Na2PdO2 in Cmc2_1 by r2SCAN0 → calculated Eg 4.51 eV